crystal; symmetry; functional; result
C11H11F5O3S; #2; r2SCAN+rVV10; "electron density of states mass 12 m_e; effective density of conduction states at 300 K 1.1e+21 per cm³; distance to the next conduction band 0.01 eV; hole mass 6.8 m_e; hole density of states mass 7.5 m_e; effective density of valence states at 300 K 5.2e+20 per cm³"
Au3Mg5Sr; #63; DFT (r2SCAN); states at Fermi level with spin-orbit coupling 0.43 per eV per atom
ZnLi2K3F8; #12; DFT (r2SCAN); volume 14.3 Å³ per atom
LuNaCs2F6; #225; DFT (r2SCAN); "nearest neighbours (Lu–F) 2.14 Å; nearest neighbours (Na–F) 2.34 Å; nearest neighbours (Cs–F) 3.17 Å"
LaGaN; R-3m; DFT (r2SCAN); states at the Fermi level 0.035 per eV per atom
Al5Cu6Sc2; #200; DFT (r2SCAN); bulk modulus 124 GPa
Ni2MnMoP4; #25; DFT (r2SCAN); largest spin moment within a sphere 2.34 μB
AuCaF5; #2; DFT (r2SCAN); "nearest neighbours (Au–F) 1.92 Å; nearest neighbours (Ca–F) 2.14 Å"
Cm2SeCl4; #15; r2SCAN+rVV10; "nearest neighbours (Cm–Cl) 2.76 Å; nearest neighbours (Cm–Se) 2.88 Å"
Pt2MnHf6; #38; DFT (r2SCAN); net magnetic moment 0.01 μB per atom
TaRuSrO6; #149; DFT (r2SCAN); "gap slope with pressure -0.8 meV/GPa; computed gap slope with log volume 0.07 eV; computed least direct gap slope with log volume 0.05 eV; log moment slope with log volume 0.05; hydrostatic bulk modulus 93.6 GPa"
Ba2La4Sb3N2; I4/mmm; r2SCAN+rVV10; "colour CIELAB (L*) 63; colour CIELAB (a*) 0.00; colour CIELAB (b*) -7; colour CIELAB (C*) 7"
ZrCoAu; Cmcm; DFT (r2SCAN); resistivity times mean free path along worst axis 56.1 ×10⁻¹⁶ Ω m²
CrRaF4; #140; r2SCAN+U; "largest spin moment within a sphere 3.03 μB; mean spin splitting in the top 1 eV of filled states 0.009 eV; mean spin splitting in the bottom 1 eV of empty states 0.089 eV; best other order less best altermagnet 0.0 meV per magnetic atom"
RhNi2Sb; #123; DFT (r2SCAN); "electrons per atom (filled shells, Ni 3d) 8.9; band centre from the Fermi level (filled shells, Ni 3d) -1.80 eV; electrons per atom (filled shells, Rh 4d) 8.5; band centre from the Fermi level (filled shells, Rh 4d) -2.91 eV; electrons per atom (filled shells, Sb 5s) 1.6; band centre from the Fermi level (filled shells, Sb 5s) -10.89 eV"
HfGaNaBr6; #163; r2SCAN+rVV10 shifted to the HSE06 gap; "onset of direct absorption at 1 per μm 3.25 eV; computed onset above band gap 0.39 eV; onset of direct absorption at 10 per μm 3.49 eV; direct absorption at 589 nm 0.00 per μm; efficiency of an ideal solar cell 0.5 μm thick by direct absorption 2.3 %"